Computed values

DFT (r2SCAN) gives the Hᵢ defect in tetragonal WSi₂ (tungsten silicide) (space group No. 139) (most stable position, H coordination: 2 Si + 2 W) a minimum H-Si distance of 1.80 Å, a minimum H-W distance of 1.85 Å and a distance between the H atom and the closest Si site of the perfect lattice of 1.65 Å.